Task: estimate the r2SCAN result for Mg4Zn4S5Se3 in P3m1.
Answer: energy of formation -1.2 eV/atom

Q: What does r2SCAN give for Al₃As₂Sb in Imm2?
A: The energy of formation is -0.5 eV/atom.

Q: What does BEEF-vdW give for Lu2Zr2Ag in I4/mmm?
A: The energy of formation is -0.1 eV/atom.

Task: estimate the LDA result for YLaSbN₂ in I4mm (remark: doubtful: it includes the strain energy of another functional's geometry).
Answer: energy of formation -1.0 eV/atom

Q: What does PBEsol give for CaAsN in P21/m?
A: The energy of formation is -0.7 eV/atom.

Task: estimate the r2SCAN result for IrNaF₆ in R3̄ (remark: doubtful: the run may have ended in a false, metastable or unconverged electronic or spin state).
Answer: energy of formation -2.1 eV/atom

Task: estimate the rSCAN result for Cs2LiAlCl6 in Fm-3m (remark: doubtful: it includes the strain energy of another functional's geometry).
Answer: energy of formation -2.1 eV/atom

Task: estimate the r2SCAN result for PdMn3B2 in Fmm2.
Answer: energy of formation -0.1 eV/atom

Q: What does r2SCAN+rVV10 give for CuAuZr₂ in Cmmm?
A: The energy of formation is -0.3 eV/atom.

Q: What does MACE-MPA-0 (machine-learned potential) give for Sc₂O₂ClBr in P4mm?
A: The energy of formation is -2.9 eV/atom.

Task: estimate the MACE-MPA-0+D3(BJ) (machine-learned potential) result for HSbS2 in C2/m.
Answer: energy of formation -0.3 eV/atom

Q: What does rVV10 give for Ga₂In₂S₃Se in Cm?
A: The energy of formation is -0.6 eV/atom.

Task: estimate the PBEsol result for Al₂Rh in Cmcm.
Answer: energy of formation -0.7 eV/atom

Task: estimate the HSE06 result for c-Zr₃N₄ in I4̄3d.
Answer: energy of formation -1.6 eV/atom

Q: What does r2SCAN give for In₃Sc₂GaN₆ in P3m1?
A: The energy of formation is -0.7 eV/atom.

Task: estimate the r2SCAN+rVV10 result for Al₂NiPt in Fm3̄m.
Answer: energy of formation -0.9 eV/atom

Q: What does r2SCAN give for CdMgSSe in Pmc2₁?
A: The energy of formation is -1.2 eV/atom.

Q: What does rVV10 give for InCl2Br in C2/m?
A: The energy of formation is -1.2 eV/atom.

Q: What does r2SCAN+SOC give for Cu₂PtMg₃ in P4/mmm?
A: The energy of formation is -0.3 eV/atom.

Task: estimate the PBEsol result for WTiSi in P4/nmm.
Answer: energy of formation -0.5 eV/atom

Q: What does LDA give for ScLiCs₂Cl₆ in Fm3̄m?
A: The energy of formation is -2.3 eV/atom.

Task: estimate the MACE-MPA-0 (machine-learned potential) result for BaNiRhP2 in I-4m2.
Answer: energy of formation -0.9 eV/atom

Task: estimate the MACE-MPA-0 (machine-learned potential) result for Ga₂Au₃Ba in P6/mmm.
Answer: energy of formation -0.5 eV/atom

Task: estimate the r2SCAN result for GaAl₃Cd₄As₄O₄ in P1.
Answer: energy of formation -1.0 eV/atom

Q: What does LDA give for NiRhTa in P6₃/mmc?
A: The energy of formation is -0.4 eV/atom.

Task: estimate the PET-OMAD-S (machine-learned potential) result for InAl₅As₆ in P3̄1m.
Answer: energy of formation -0.2 eV/atom

Q: What does WC give for BiCuSrSe₃ in P2₁/m (remark: doubtful: it includes the strain energy of another functional's geometry)?
A: The energy of formation is -0.9 eV/atom.

Q: What does HSE06 give for LaSH in P6₃/mmc?
A: The energy of formation is -1.8 eV/atom.

Q: What does LDA give for AlCuI₄ in I4̄?
A: The energy of formation is -0.8 eV/atom.

Q: What does PBEsol give for ZnCdTe₂ in Cm?
A: The energy of formation is -0.4 eV/atom.

Task: estimate the OFR2 result for CuAuIn in Imma.
Answer: energy of formation -0.1 eV/atom

Q: What does PBEsol give for B₃N₂P in I4̄m2?
A: The energy of formation is -0.6 eV/atom.